LDA gives B_C in U₂RhC₂ (space group No. 139) (on 1 of 10 sublattice sites) (remark: doubtful) a substitution energy of 0.8 eV.
MACE-MPA-0+D3(BJ) (machine-learned potential) gives S_Te⁰ (site 1 of 3) in Cd₅SSeTe₃ (space group No. 8) (30 atoms per supercell, pure elements as reference) a defect formation energy of -0.7 eV.